{"compound": "PdAg5", "space_group": "Immm", "method": "DFT-r2SCAN", "absorption cross section per particle volume (C_abs/V) for a small sphere immersed in water, 400 to 700 nm [μm²/μm³]": 32, "absorption cross section per particle volume (C_abs/V) for a small sphere immersed in water, 700 to 1350 nm [μm²/μm³]": 3.2}
{"compound": "ScPd5Te", "space_group": "P4/mmm", "method": "DFT-r2SCAN", "absorption cross section per particle volume (C_abs/V) for a small sphere immersed in water, 400 to 700 nm [μm²/μm³]": 15, "absorption cross section per particle volume (C_abs/V) for a small sphere immersed in water, 700 to 1350 nm [μm²/μm³]": 3.0}